crystal & space group & method & result \\
\hline
trigonal YMgPd₂Ga₂ & No. 164 & r2SCAN & size of the Ga NMR quadrupolar coupling CQ 34.7 MHz; highest Ga NQR frequency 17.4 MHz \\
Sr6Ca12Mg & R-3 & r2SCAN & size of the Mg NMR quadrupolar coupling CQ 1.55 MHz; highest Mg NQR frequency 0.465 MHz \\
monoclinic LaNiSn & No. 12 & r2SCAN & size of the Ni NMR quadrupolar coupling CQ 27.6 MHz; highest Ni NQR frequency 14.3 MHz; zz component of the Sn electric-field-gradient tensor in its principal axis system 13.3 ×10²¹ V/m²; asymmetry parameter η of the Sn EFG tensor 0.43 \\
Y4Cu2ZnAl & R-3m & r2SCAN & size of the Zn NMR quadrupolar coupling CQ 3.63 MHz; highest Zn NQR frequency 1.09 MHz; zz component of the Al electric-field-gradient tensor in its principal axis system -0.35 ×10²¹ V/m²; asymmetry parameter η of the Al EFG tensor 0.00; size of the Al NMR quadrupolar coupling CQ 1.24 MHz; highest Al NQR frequency 0.373 MHz \\
tetragonal CaNi₄SbAs₂ & No. 123 & r2SCAN & size of the Ni NMR quadrupolar coupling CQ 10.5 MHz; highest Ni NQR frequency 5.30 MHz; zz component of the Sb electric-field-gradient tensor in its principal axis system 6.76 ×10²¹ V/m²; asymmetry parameter η of the Sb EFG tensor 0.00; size of the Sb NMR quadrupolar coupling CQ 88.8 MHz; highest Sb NQR frequency 26.6 MHz \\
tetragonal Ti₂Cu₄GaAl & No. 123 & r2SCAN & size of the Ga NMR quadrupolar coupling CQ 1.27 MHz; highest Ga NQR frequency 0.633 MHz; zz component of the Al electric-field-gradient tensor in its principal axis system -0.08 ×10²¹ V/m²; asymmetry parameter η of the Al EFG tensor 0.00; size of the Al NMR quadrupolar coupling CQ 0.271 MHz; highest Al NQR frequency 0.081 MHz \\
monoclinic Cs₂RbK₃Br₆ & No. 12 & r²SCAN+rVV10 & size of the Rb NMR quadrupolar coupling CQ 5.32 MHz; highest Rb NQR frequency 2.76 MHz \\
orthorhombic Ni₄GaB & No. 71 & r2SCAN & size of the B NMR quadrupolar coupling CQ 0.429 MHz; highest B NQR frequency 0.214 MHz \\
monoclinic LiMoBr₆ & No. 12 & r²SCAN+U+rVV10 & size of the Mo NMR quadrupolar coupling CQ 5.40 MHz; highest Mo NQR frequency 1.62 MHz \\
orthorhombic Rb₂NaZnBi₂ & No. 72 & r²SCAN+rVV10 & size of the Na NMR quadrupolar coupling CQ 2.20 MHz; highest Na NQR frequency 1.10 MHz; zz component of the Zn electric-field-gradient tensor in its principal axis system 0.82 ×10²¹ V/m²; asymmetry parameter η of the Zn EFG tensor 0.41; size of the Zn NMR quadrupolar coupling CQ 2.41 MHz; highest Zn NQR frequency 0.701 MHz \\
LaPd2Pt3 & P6/mmm & r2SCAN & size of the Pd NMR quadrupolar coupling CQ 118 MHz; highest Pd NQR frequency 35.4 MHz \\
monoclinic Sc₂V₂O₇ & No. 12 & r²SCAN+U & size of the V NMR quadrupolar coupling CQ 6.68 MHz; highest V NQR frequency 1.43 MHz \\
C15H10BrClO2S & P-1 & r²SCAN+rVV10 & size of the Br NMR quadrupolar coupling CQ 554 MHz; highest Br NQR frequency 277 MHz; zz component of the Cl electric-field-gradient tensor in its principal axis system 35.4 ×10²¹ V/m²; asymmetry parameter η of the Cl EFG tensor 0.07; size of the Cl NMR quadrupolar coupling CQ 70.0 MHz; highest Cl NQR frequency 35.0 MHz \\
monoclinic RbKCo₂Br₆ & No. 15 & r²SCAN+U+rVV10 & size of the K NMR quadrupolar coupling CQ 0.919 MHz; highest K NQR frequency 0.461 MHz; zz component of the Co electric-field-gradient tensor in its principal axis system 0.43 ×10²¹ V/m²; asymmetry parameter η of the Co EFG tensor 0.30; size of the Co NMR quadrupolar coupling CQ 4.38 MHz; highest Co NQR frequency 0.931 MHz \\
SmOCl & P4/nmm & r2SCAN & size of the Cl NMR quadrupolar coupling CQ 0.774 MHz; highest Cl NQR frequency 0.387 MHz \\
ZnRuO4 & P2/c & r2SCAN & size of the Ru NMR quadrupolar coupling CQ 108 MHz; highest Ru NQR frequency 32.4 MHz \\
monoclinic C₆H₁₀Br₂Cl₂CuN₈ & No. 14 & r²SCAN+rVV10 & size of the Br NMR quadrupolar coupling CQ 199 MHz; highest Br NQR frequency 99.6 MHz; zz component of the Cl electric-field-gradient tensor in its principal axis system 36.1 ×10²¹ V/m²; asymmetry parameter η of the Cl EFG tensor 0.02; size of the Cl NMR quadrupolar coupling CQ 71.2 MHz; highest Cl NQR frequency 35.6 MHz \\
BaPdAl & P213 & r2SCAN & size of the Pd NMR quadrupolar coupling CQ 180 MHz; highest Pd NQR frequency 54.1 MHz; zz component of the Al electric-field-gradient tensor in its principal axis system 3.31 ×10²¹ V/m²; asymmetry parameter η of the Al EFG tensor 0.00; size of the Al NMR quadrupolar coupling CQ 11.7 MHz; highest Al NQR frequency 3.52 MHz \\
tetragonal MnSbF₄ & No. 141 & r²SCAN+U & size of the Sb NMR quadrupolar coupling CQ 947 MHz; highest Sb NQR frequency 284 MHz; zz component of the F electric-field-gradient tensor in its principal axis system 10.0 ×10²¹ V/m²; asymmetry parameter η of the F EFG tensor 0.10 \\
tetragonal CsCl₂F & No. 123 & r²SCAN+rVV10 & size of the Cl NMR quadrupolar coupling CQ 100 MHz; highest Cl NQR frequency 50.0 MHz; zz component of the F electric-field-gradient tensor in its principal axis system 8.66 ×10²¹ V/m²; asymmetry parameter η of the F EFG tensor 0.00 \\
rhombohedral BaSr₂Mg₂Ga₂ & No. 166 & r2SCAN & size of the Sr NMR quadrupolar coupling CQ 25.2 MHz; highest Sr NQR frequency 4.20 MHz; zz component of the Mg electric-field-gradient tensor in its principal axis system 2.74 ×10²¹ V/m²; asymmetry parameter η of the Mg EFG tensor 0.00; size of the Mg NMR quadrupolar coupling CQ 13.2 MHz; highest Mg NQR frequency 3.95 MHz \\
monoclinic AlSbI₆ & No. 12 & r²SCAN+rVV10 & size of the Sb NMR quadrupolar coupling CQ 275 MHz; highest Sb NQR frequency 76.7 MHz \\
hexagonal ScNi₂B & No. 180 & r2SCAN & size of the Ni NMR quadrupolar coupling CQ 4.23 MHz; highest Ni NQR frequency 2.37 MHz; zz component of the B electric-field-gradient tensor in its principal axis system 0.88 ×10²¹ V/m²; asymmetry parameter η of the B EFG tensor 0.31; size of the B NMR quadrupolar coupling CQ 0.861 MHz; highest B NQR frequency 0.437 MHz \\
rhombohedral K₃Ce₃ThSe₈ & No. 166 & r²SCAN+rVV10 & size of the Th NMR quadrupolar coupling CQ 909 MHz; highest Th NQR frequency 273 MHz \\